DFT results

According to r²SCAN+rVV10, dicarbonyl(cyclopentadienyl)(ethyl)ruthenium adsorbed on bare (0001) face of ruthenium (A = 1.01 nm² per cell) has a shortest adsorbate–surface C–Ru distance (C of the adsorbate, Ru of the surface) of 2.04 Å, a shortest adsorbate–surface O–Ru distance (O of the adsorbate, Ru of the surface) of 2.13 Å, an interatomic distance of the closest molecule–surface ruthenium–ruthenium pair of 2.79 Å, a maximum C-O bond elongation upon adsorption of 9 % and a total Bader charge of the adsorbed molecule of -0.93 e.